Q: What does MACE-MPA-0 (machine-learned potential) give for a Li-on-Au substitution (Li_Au) in LaAuCuGa₂ in Cmme (1-in-6 replacement)?
A: The substitution energy E_sub is 0.36 eV.

Q: What does DFT (PBEsol) give for La4Pd3Rh in Cm?
A: The K0 is 77 GPa.

Task: estimate the DFT (PBEsol) result for CdSbO₂Cl in P2₁/m.
Answer: min. optical phonon freq. at Γ (imag. as negative) 68.55 cm⁻¹

Task: estimate the OFR2 result for Ti₂HfIr₂CoAlGa in I2₁2₁2₁ (remark: doubtful: it includes the strain energy of another functional's geometry).
Answer: excess enthalpy over a mechanical mixture of P-4m2 Ti₂HfIr₂CoAl₂ and P-4m2 Ti₂HfIr₂CoGa₂ 3.226 meV/atom

Task: estimate the HSE06 hybrid DFT result for CuInSnTe₂Se₂ in P1.
Answer: computed Eg 1.13 eV

Task: estimate the HSE06 hybrid DFT result for CaY₂TiP₄ in P2/m.
Answer: computed Eg 0.00 eV

Q: What does DFT (PBEsol) give for Mg₄NiO₅ in C2/m?
A: The average volume per atom is 9.2 Å3/atom.

Task: estimate the MACE-MPA-0+D3(BJ) (machine-learned potential) result for a neutral vacancy on the Zr sublattice (V_Zr) (4-fold site) in LaZr₂NbO₈ in C2 (24-site supercell, all Δμ = 0 relative to the elemental phases).
Answer: defect formation energy 14.46 eV

Q: What does PET-MAD-S 1.6+D3(BJ) (machine-learned potential) give for a two-dimensional structure of ordered GaTe₀.₅Se₀.₅ in P6₃mc (2-layer-thick film)?
A: The energy of cleavage is 0.31 J/m^2.

Task: estimate the SCAN0 result for a neutral vacancy on the Te sublattice (V_Te) (3-fold site) in aluminium telluride in I4₁md (calculated in a cell of 40 atoms).
Answer: computed max. energy gap near EF 2.424 eV and computed electronic gap between occupied and empty levels 2.424 eV
Measurements on undoped Al2Te3 (phase not stated) find a band gap of 2.5 eV.

Task: estimate the HISS result for a neutral vacancy on the In sublattice (V_In) (site 4 of 4) in In₄GaAl₃N₈ in Cm (calculated in a cell of 32 atoms).
Answer: computed max. energy gap near EF 1.430 eV, computed electronic gap between occupied and empty levels 1.430 eV, net μ_spin per cell 3 μB and maximum local spin moment 0.720 μB

Q: What does r2SCAN meta-GGA give for LaFe₂Ga₉ in P6/mmm?
A: The a-axis lattice constant is 7.838 angstrom and the c lattice constant is 3.829 angstrom.

Task: estimate the DFT (PBEsol) result for Pd₉Cu₂Zn in P4/mmm.
Answer: mean density of states in a window of roughly ±0.4 eV centred on EF 0.905 states/eV per atom

Task: estimate the OFR2 result for A15 Ti₃Au.
Answer: mean density of states in a window of roughly ±0.4 eV centred on EF 1.071 states/eV per atom

Q: What does HSE06 hybrid DFT give for an As-on-Si substitution (As_Si) (site 1 of 6) in ordered Sn₀.₁Ge₀.₃Si₀.₆ in Imm2 (1-in-18 replacement)?
A: The computed max. energy gap near EF is 0.296 eV and the computed electronic gap between occupied and empty levels is 0.000 eV.

Task: estimate the DFT (PBEsol) result for a film, in (110) orientation, of ordered CoGa₀.₅Al₀.₅ (≈8 Å thick, Al → Mn substitution at the outermost Al sites).
Answer: net magnetic moment μ 0.47 μB per atom

Task: estimate the HSE06 hybrid DFT result for the (1 1 0) facet of Rb₂MgCdF₆ in Fm-3m (thickness t = 9.0 Å).
Answer: electron affinity χ 3.46 eV

Task: estimate the N12 result for ordered Ta₂W₀.₅Mo₀.₅ in P4/mmm.
Answer: mean density of states in a window of roughly ±0.2 eV centred on EF 0.983 states/eV per atom

Q: What does DFT-LDA give for the (11-20) facet of Ba₂Zn₂SiSn in P-6m2 (thickness t = 6.7 Å)?
A: The mean density of states in a window of roughly ±0.2 eV centred on EF is 0.498 states/eV per atom.

Q: What does DFT (PBEsol) give for the (11-20) surface of MgLaPdAg in R3m (9.3 Å film)?
A: The mean density of states in a window of roughly ±0.2 eV centred on EF is 0.615 states/eV per atom.

Q: What does OFR2 give for a Zr-on-In substitution (Zr_In) in hexagonal gadolinium indate (1-in-6 replacement) (remark: doubtful)?
A: The net μ_spin per cell is 41.62 μB and the maximum local spin moment is 6.644 μB.

Task: estimate the B3PW91 result for a Zn-on-Bi substitution (Zn_Bi) (6-fold site) in β-bismuth orthoniobate (1-in-4 replacement) (remark: doubtful).
Answer: net μ_spin per cell 0.499 μB and maximum local spin moment 0.120 μB

Task: estimate the HSE12s result for WRh₃Al₂ in P4/mmm.
Answer: average volume per atom 13.4 Å3/atom

Task: estimate the HSE03 result for the (1 1 0) facet of Fe₄PdNi₅ in Pmmm (thickness t = 6.1 Å).
Answer: net magnetic moment μ 1.69 μB per atom